Formula; Space group; System; Theory; Remark; Result
Mg2SnSiN4; I-4; -; LDA; doubtful: it includes the strain energy of another functional's geometry; E_f -1.0 eV atom⁻¹
YInN2; P4/nmm; (100) face, 3.4 Å thick layer; PBE; -; surface energy σ 1.3 J/m²
Mg3Sb2P4; P-43m; -; r2SCAN; -; average volume per atom 26 A^3/atom
InGaAlAs3; Cm; neutral As vacancy (next to 2 Al and 2 In), 36-atom cell; BLYP; -; "theoretical width of the largest electronic gap close to E_F 0.308 eV; theoretical E_gap (HOMO-LUMO) 0.000 eV"
K3P; P63/mmc; neutral P vacancy, 24-atom cell, K-rich; PET-OMat-S (machine-learned potential); -; defect formation energy 1.0 eV
Y2C2IBr; -; S dopant on a Br site in a sheet, on 1 of 4 sublattice sites; r2SCAN; -; DOS within ~0.4 eV of E_F 0.223 states/eV per atom
SrPbTiSnO6; F-43m; -; HSEsol; doubtful: it includes the strain energy of another functional's geometry; mixing energy relative to Pb2TiSnO6 and Sr2TiSnO6 in the Fm-3m structure -0.863 meV/atom
BPS4; I-4; (100) surface, 13.2 Å film; LDA; -; E_vac − E_CBM 3.3 eV